Crystal & Symmetry & Case & Theory & Remark & Formation energy [eV] \\
\hline
Sr2YAgSe4 & P2/m & neutral Y vacancy, 32-atom cell, from the pure elements & hybrid DFT (HSE06) & doubtful: it includes the strain energy of another functional's geometry & 8.7 \\
barium rhodium antimonide (Ba6RhSb2) & P31m, no. 157 & neutral N_{i} defect, relative to the pure elements, supercell of 27 atoms & hybrid DFT (HSE06) & doubtful: it includes the strain energy of another functional's geometry & -1.2 \\
Cd3Zn2Se4Te & R3m, no. 160 & neutral V_{Zn} defect (next to 3 Se and 1 Te), relative to the pure elements, supercell of 40 atoms & hybrid DFT (HSE06) & doubtful: it includes the strain energy of another functional's geometry & 3.4 \\
MgSc2Hf intermetallic & P4/mmm, no. 123 & neutral V_{Sc} defect, relative to the pure elements, supercell of 48 atoms & DFT-PBEsol & - & 2.0 \\
Ru2Co3NiAl6 & Pmmm & neutral Al vacancy (next to 6 Al, 4 Co, 2 Ni and 2 Ru), 24-atom cell, from the pure elements & DFT-PBEsol & - & 3.8 \\
Ga6As5Sb & Pmm2 & neutral Ga interstitial, 24-atom cell, from the pure elements & PET-OMat-S (machine-learned potential) & - & 1.9 \\
Zr4RuPd intermetallic & P4/mmm, no. 123 & neutral V_{Ru} defect, relative to the pure elements, supercell of 24 atoms & MS2 & doubtful: it includes the strain energy of another functional's geometry & 2.1 \\
CdI2 & - & neutral Cd vacancy in a sheet, 36-atom cell, I-rich & r2SCAN+D4 & doubtful: it includes the strain energy of another functional's geometry & 1.4 \\
In3Al3PSb5 & P3m1, no. 156 & neutral Sb_{In} defect (next to 4 Sb), relative to the pure elements, supercell of 36 atoms & hybrid DFT (HSE06) & doubtful: it includes the strain energy of another functional's geometry & 1.7 \\
tin germanide (SnGe15) & R3m, no. 160 & neutral V_{Ge} defect (site 14 of 15), tin-rich, 48 atoms/cell & DFT (r2SCAN) & doubtful & 2.8 \\
Fe2Co2PtNi3 & Pmm2 & neutral Ni-on-Co antisite (next to 2 Co, 4 Fe, 4 Ni and 2 Pt), 32-atom cell, from the pure elements & DFT (r2SCAN) & - & 0.0 \\
Sr2ZnNSb & P21/m & neutral Sb-on-Zn antisite, 30-atom cell, from the pure elements & DFT (r2SCAN) & - & 1.7 \\